TiNb2Al9 in C2/m; DFT-PBE (remark: doubtful: it includes the strain energy of another functional's geometry); formation enthalpy -0.41 eV atom⁻¹
SnPtS2Se2 in Pm, sheet, 1 layer; DFT (LDA) (remark: doubtful: it includes the strain energy of another functional's geometry); formation enthalpy -0.39 eV atom⁻¹